DFT results

1. strontium platinum nitride SrPtN (P4/mmm): r²SCAN nearest neighbours (Pt–N) 1.90 Å, nearest neighbours (Sr–N) 2.74 Å
2. ScHSe (P-6m2): r2SCAN + SOC valence spin splitting 0.00 meV, conduction spin splitting 0.00 meV
3. Y3Bi2Se (P-3m1): r2SCAN+rVV10 states at the Fermi level per eV per atom of its element (Y 4d) 0.45, states at the Fermi level per eV per atom of its element (Bi 6s) 0.004, states at the Fermi level per eV per atom of its element (Bi 6p) 0.093, states at the Fermi level per eV per atom of its element (Se 4p) 0.046
4. Ba$_{2}$Cu$_{4}$Te$_{4}$O$_{11}$Cl$_{4}$ (P-1): r²SCAN density 5.07 g/cm³
5. SmGa6 (P4/nbm): r²SCAN interband ε2 (0.5 eV) 25, interband ε2 (0.75 eV) 32, interband ε2 (1 eV) 42, interband ε2 (1.25 eV) 49, interband ε2 (1.5 eV) 43, interband ε2 (2 eV) 35
6. lanthanum nickel antimonide La$_{2}$NiSb$_{2}$ (P6$_{3}$/mmc): r2SCAN+rVV10 nearest neighbours (Ni–Sb) 2.58 Å, nearest neighbours (La–Sb) 3.23 Å
7. yttrium nickel silicide YNi$_{6}$Si$_{4}$ (P-6m2): r²SCAN interband ε2 (3 eV) 10, interband ε2 (5 eV) 9.7
8. rock-salt scandium antimonide (Fm-3m): r2SCAN+rVV10 electrons per atom (filled shells, Sc 3d) 1.8, band centre from the Fermi level (filled shells, Sc 3d) -2.21 eV, electrons per atom (filled shells, Sb 5s) 1.6, band centre from the Fermi level (filled shells, Sb 5s) -9.36 eV, electrons per atom (filled shells, Sb 5p) 4.0, band centre from the Fermi level (filled shells, Sb 5p) -2.53 eV
9. yttrium niobium selenide YNb$_{3}$Se$_{6}$ (P6$_{3}$/mcm): r²SCAN mean Bader charge (Y) 1.94 e, mean Bader charge (Nb) 1.35 e, mean Bader charge (Se) -1.00 e
10. barium terbium indium sulfide Ba$_{2}$TbInS$_{5}$ (Cmc2$_{1}$): r2SCAN+rVV10 electron density of states mass 0.36 m_e, effective density of conduction states at 300 K 5.4e+18 per cm³, distance to the next conduction band 0.30 eV, hole mass 1.3 m_e, hole density of states mass 1.6 m_e, effective density of valence states at 300 K 5.1e+19 per cm³
11. Cu-Ag-In compound Cu$_{4}$AgIn (F-43m): r²SCAN volume 14.1 Å³ per atom
12. Ca3OsN3 (P63/m): r²SCAN calculated band gap with spin-orbit coupling 0.00 eV
13. ordered Sr$_{0.2}$Ca$_{0.8}$Te (I4/mmm): r2SCAN+rVV10 mean electron effective mass 0.37 electron masses
14. Hf-Ir-Pd-Al compound Hf$_{3}$IrPd$_{2}$Al$_{3}$ (P-62m): r²SCAN resistivity times mean free path along worst axis 41.7 ×10⁻¹⁶ Ω m²
15. zirconium selenide Zr$_{2}$Se$_{3}$ (C2/m): r²SCAN electrons per atom (filled shells, Zr 4d) 3.0, electrons per atom (filled shells, Se 4p) 4.5, band centre from the Fermi level (filled shells, Se 4p) -4.19 eV
16. Mg$_{2}$NbBO$_{6}$ (Pnma): r²SCAN calculated band gap 4.19 eV